[r2SCAN] Cu4Mo5O17(001) surface in No. 2, outermost layer Cu, subsurface O, half a layer of O and O, from the bulk band edges: electron affinity χ = 4.92 eV
[r2SCAN] MnCr2Se4(20-1) surface in No. 12, outermost layer Se, subsurface Cr, Se and Mn, from the bulk band edges: electron affinity χ = 4.69 eV
[r2SCAN] Rb3H6TeO6Cl3(11-20) surface in No. 167, outermost layer Cl, subsurface 2 Rb, from the bulk band edges: electron affinity χ = 2.11 eV
[r2SCAN] NaBS2(11-20) surface in No. 167, outermost layer Na (out of Na2S), subsurface NaS (out of Na2S) and S, from the bulk band edges: electron affinity χ = 1.69 eV
[r2SCAN+U] hematite (Fe2O3), (01-12) facet, outermost layer O, subsurface Fe, from the bulk band edges: electron affinity χ = 3.85 eV; vs observed: Fe2O3 (α, R-3c): electron affinity = 4.5 eV
[r2SCAN] CaCu2O4(001) surface in No. 53, outermost layer half a layer of O, subsurface Cu, from the bulk band edges: electron affinity χ = 6.05 eV
[r2SCAN] Cs3Yb(SO4)3(010) surface in No. 9, outermost layer Cs (out of CsO), subsurface O (out of CsO) and Cs, from the bulk band edges: electron affinity χ = 4.79 eV
[r2SCAN+U+rVV10] RbCrI3(001) surface in No. 15, outermost layer Rb, subsurface 2 I, from the bulk band edges: electron affinity χ = 3.73 eV
[HSE06] Li5TaO5 in C2/m, (110) surface, ending in half a plane of O over Li, from the bulk band edges: electron affinity χ = 1.34 eV
[r2SCAN] CaZrO3(10-11) surface in No. 167, outermost layer CaO, subsurface O, from the bulk band edges: electron affinity χ = 1.82 eV
[r2SCAN+rVV10] C14H16N2O8Zn(010) surface in No. 2, outermost layer half a layer of H, subsurface 2 H and O, from the bulk band edges: electron affinity χ = 3.44 eV
[r2SCAN] orthorhombic BiF3(001) surface, outermost layer 2 F, subsurface F, from the bulk band edges: electron affinity χ = 2.28 eV
[r2SCAN] α-Sr2Cu(BO3)2(10-1) surface, outermost layer O (out of BO), subsurface Sr, B (out of BO) and O, from the bulk band edges: electron affinity χ = 3.00 eV
[r2SCAN+U] NiNb2O6 in P42/mnm, (110) surface, ending in 2 O over O, from the bulk band edges: electron affinity χ = 5.03 eV
[r2SCAN] ordered Ga0.75Al0.25P(110) surface in No. 121, outermost layer Ga2P2, subsurface GaAlP2, from the bulk band edges: electron affinity χ = 3.78 eV
[r2SCAN] CaHfSi2O7(001) surface in No. 5, outermost layer half a layer of O, subsurface Si, from the bulk band edges: electron affinity χ = 4.75 eV